Computed values

* NaH2BS3O12 (P1, no. 1): r2SCAN+rVV10 volume 11 Å³ per atom
* Rb2TiTaTe6 (P2/c): r2SCAN+rVV10 net moment 0.0 μB per atom
* LiCrMo2O8 (lithium chromium molybdenum oxide) (P1, no. 1), element: Li: r2SCAN+U mean binding energy of the Li 4.76 eV per atom, mean voltage for removing all the Li 4.76 V, swelling with the Li, against the emptied crystal 3.6 %, energy above rivals with all the Li removed 95 meV per atom, mean voltage of taking out all its Li 4.76 V
* Mg3P2 (magnesium phosphide) (P-3m1, no. 164): HSE computed band gap 1.8 eV [lab value: Mg3P2 (Ia-3): band gap 1.6 eV (approximate value)]